r²SCAN run on Nb3CP in Cmcm, no. 63 (remark: metallic, and in good metals electrons carry most of the heat) finished: bulk over shear modulus = 2.02, longitudinal sound speed = 7.18 km/s, transverse sound speed = 3.92 km/s, mean sound speed = 4.37 km/s, Debye temperature = 539 K, minimum lattice thermal conductivity = 1.4 W/(m K)